With HSE06 at r²SCAN's lattice, we obtain for a nitrogen–tin defect pair (N(C)–Sn(C)) in cubic carbon in No. 227 (q = 0, point group Cs) an interatomic distance d_N–C from the defect N, averaged over 2 adjacent C atoms of 1.405 Å.